Simulation summary

BaCr$_2$(P$_2$O$_7$)$_2$ [No. 2]
functional: r²SCAN+U
rate of change of the band gap with pressure: 65.9 meV/GPa
computed change in band gap per unit volumetric strain: -3.96 eV
computed dE_g^dir/d ln V: -3.96 eV
normalized volume derivative of the magnetic moment, (V/M)(dM/dV): 0.02
bulk modulus under hydrostatic loading: 60.1 GPa

alpha-sodium vanadium trioxide [No. 15]
functional: r2SCAN
rate of change of the band gap with pressure: -16.4 meV/GPa
computed change in band gap per unit volumetric strain: 0.55 eV
computed dE_g^dir/d ln V: 0.34 eV
bulk modulus under hydrostatic loading: 33.2 GPa

BaAl2S4 [I422]
functional: r²SCAN+rVV10
rate of change of the band gap with pressure: 15.6 meV/GPa
computed change in band gap per unit volumetric strain: -0.59 eV
computed dE_g^dir/d ln V: 0.42 eV
bulk modulus under hydrostatic loading: 37.5 GPa

CuGe$_{12}$Si$_{16}$P$_3$ [No. 1]
functional: r2SCAN
rate of change of the band gap with pressure: 5.1 meV/GPa
computed change in band gap per unit volumetric strain: -0.44 eV
computed dE_g^dir/d ln V: -2.43 eV
bulk modulus under hydrostatic loading: 85.9 GPa